Computed values

rhombohedral HfO₆Sc₂Sr in R3, no. 146 was studied in HSE06, where its formation energy equals -3.5 eV/atom.

Within HSE06+D3(BJ), monoclinic Bi₃Br₄SbTe₄ in Cm, no. 8 is found to have a formation energy of -0.5 eV/atom.

Within PBEsol, ScZr2Ga6 in P6/mmm is found to have a formation energy of -0.6 eV/atom.

rhombohedral Br₆Ga₂Pb in R3, no. 146 was studied in PET-OMat-S+D3(BJ) (machine-learned potential), where its formation energy equals -1.1 eV/atom.

cubic CuPt₆Sb in Fm3̄m, no. 225 was studied in optB88-vdW (remark: doubtful: it includes the strain energy of another functional's geometry), where its formation energy equals 0.0 eV/atom.

tetragonal AlSnTi₂ in I4̄m2, no. 119 was studied in optPBE-vdW, where its formation energy equals -0.3 eV/atom.

Within LDA, Cd4Zn4S5Se3 in P3m1 (remark: doubtful: it includes the strain energy of another functional's geometry) is found to have a formation energy of -0.7 eV/atom.

Ta2TiMo9 in Immm was studied in r²SCAN, where its formation energy equals -0.1 eV/atom.

Within PBEsol, tetragonal PtSr₂Zn in P4/mmm, no. 123 is found to have a formation energy of -0.4 eV/atom.

Within PBEsol, tetragonal RbSe₂V in I4̄m2, no. 119 is found to have a formation energy of -0.8 eV/atom.

triclinic Br₂PtSe₆ in P1̄, no. 2 was studied in r²SCAN (remark: doubtful: it includes the strain energy of another functional's geometry), where its formation energy equals -0.2 eV/atom.

monoclinic digallium trisulfide in Cm, no. 8 was studied in PET-MAD-S 1.6 (machine-learned potential), where its formation energy equals -0.8 eV/atom. As measured, Ga2S3 (Cc) has a formation enthalpy of -122.8 kcal/mol (298 K).